First-principles data

DFT-r2SCAN run on BaMgO₂ in Cmcm, #63, (011) surface plane finished: surface formation energy = 0.91 J/m²
r2SCAN+rVV10 run on HgBiSb in C2/m, (001) surface finished: surface formation energy = 0.34 J/m²
r2SCAN+rVV10 run on C₆O₃N₆ in P6₃/m, #176, (20-21) surface plane finished: surface formation energy = 0.12 J/m²
DFT-r2SCAN run on Zr₃Co₈Al in R3m, #160, (10-14) surface plane finished: surface formation energy = 2.39 J/m²
DFT-r2SCAN run on GeSb₃Se₆ in R3, #146, (11-20) surface plane finished: surface formation energy = 0.17 J/m²
r2SCAN+rVV10 run on defect chalcopyrite ZnGa₂S₄, (102) surface plane finished: surface formation energy = 0.80 J/m²
DFT-r2SCAN run on BaRu3O9 in P21/m, (001) surface finished: surface formation energy = 0.51 J/m²
DFT-r2SCAN run on CsHgHF6 in Cm, (010) surface finished: surface formation energy = 0.20 J/m²
DFT-r2SCAN run on CaBi2Se2F4 in I4/mmm, (114) surface finished: surface formation energy = 0.44 J/m²
r2SCAN+rVV10 run on Ti₆ON₂ in P4₂/mnm, #136, (111) surface plane finished: surface formation energy = 2.73 J/m²
DFT (LDA) run on Zr₆FeBi₂ in P-62m, #189, (11-21) surface plane, spin-paired calculation finished: surface formation energy = 1.60 J/m²
DFT-r2SCAN run on VRh₄Pt₄ in I4/mmm, #139, (411) surface plane finished: surface formation energy = 2.30 J/m²
DFT-r2SCAN run on HfTa₄Mo₅ in P4/mmm, #123, (111) surface plane finished: surface formation energy = 2.83 J/m²
DFT-r2SCAN run on Sr₂RuTaO₆ in C2/m, #12, (100) surface plane finished: surface formation energy = 1.36 J/m²
r2SCAN+rVV10 run on GaSn₆Te₈ in R-3, #148, (2-1-16) surface plane finished: surface formation energy = 0.28 J/m²
r2SCAN+rVV10 run on anti-Th3P4-type La₄Sb₃, (321) surface plane finished: surface formation energy = 1.04 J/m²
DFT-r2SCAN run on Zr₃TiSn₄O₁₂ in Pm, #6, (031) surface plane finished: surface formation energy = 0.86 J/m²
r2SCAN+rVV10 run on C15 YFe2 in Fd-3m, (111) surface finished: surface formation energy = 1.71 J/m²
r2SCAN+rVV10 run on trigonal Na₄Ti₅O₁₂, (10-11) surface plane finished: surface formation energy = 1.12 J/m²
DFT-r2SCAN run on Sc₆NiTe₂ in P-62m, #189, (10-10) surface plane finished: surface formation energy = 0.83 J/m²
RPBE run on PdCu2Se in Cmcm, (001) surface (remark: perhaps lowered by a distortion) finished: surface formation energy = 0.19 J/m²
DFT-r2SCAN run on Ti₃RhC₂ in P6₃/mmc, #194, (20-21) surface plane finished: surface formation energy = 2.26 J/m²
DFT-r2SCAN run on NdNiO3 in Pnma, (100) surface finished: surface formation energy = 1.47 J/m²
DFT-r2SCAN run on ScAl2CON in P63mc, (10-12) surface (remark: may be polar) finished: surface formation energy = 2.43 J/m²
DFT-r2SCAN run on Sr₇CaCu₁₆Si₈Se₃₂ in P1, #1, (1-11) surface plane finished: surface formation energy = 0.23 J/m²
DFT-r2SCAN run on Fe₇Ni₃ in C2/m, #12, (30-1) surface plane finished: surface formation energy = 2.31 J/m²
DFT-PBEsol run on YZrRu₂ in P4/mmm, #123, (103) surface plane finished: surface formation energy = 2.15 J/m²
DFT-r2SCAN run on TaVNi in Amm2, (010) surface, no spin finished: surface formation energy = 2.92 J/m²
r2SCAN+rVV10 run on InTe3 in Cmcm, (041) surface finished: surface formation energy = 0.28 J/m²
DFT-r2SCAN run on Pd₈Te in I4/mmm, #139, (110) surface plane finished: surface formation energy = 1.34 J/m²
DFT-r2SCAN run on BaPbO3 in Imma, (101) surface finished: surface formation energy = 0.92 J/m²
r2SCAN+rVV10 run on Au₂SnSe₃ in Cc, #9, (11-2) surface plane (remark: perhaps lowered by a distortion) finished: surface formation energy = 0.44 J/m²